DFT results

* Al4Cu2Co3Nb3 [C222]: DFT-PBEsol electronic density of states near the Fermi level (within about 0.4 eV) 0.962 states/eV per atom, spin polarisation in the vicinity of the Fermi level -14.68 %, maximum site-projected spin moment 1.162 μB
* NbW2TiO8 [Pmmm], uniaxial [010] strain of +3%: DFT-r2SCAN electronic density of states near the Fermi level (within about 0.4 eV) 0.447 states/eV per atom, energy relative to the unstrained structure 14.65 meV atom⁻¹, σ_uniaxial (tensile > 0) 14.30 GPa
* NbWS2Se2 [Pm], +1.5% uniaxial strain along [010]: PBE+D3(BJ) electronic density of states near the Fermi level (within about 0.4 eV) 0.376 states/eV per atom, energy relative to the unstrained structure 2.204 meV atom⁻¹, σ_uniaxial (tensile > 0) 2.511 GPa
* BiCu4Li2AsO8 [P4mm]: PW91 (remark: doubtful) electronic density of states near the Fermi level (within about 0.4 eV) 0.360 states/eV per atom